Al$_2$Cu (P$\bar{3}$m1), (10$\bar{1}$0) surface plane, 7.4 Å slab by PBE -> work function Φ 4.10 eV
PbCaO$_2$ (Pmma), (100) surface plane, 9.8 Å slab by LAK -> conduction band minimum below the vacuum level 1.80 eV
AgCu$_4$Al$_5$ (Cm), (010) surface plane, 4.1 Å slab by PBEsol+D3(BJ) (remark: doubtful: it includes the strain energy of another functional's geometry) -> E$_{surf}$ 1.90 J m-2
Nb5C2N3 (P-6m2) by LDA -> average DOS within approximately ±0.4 eV of the Fermi level 0.407 states/eV per atom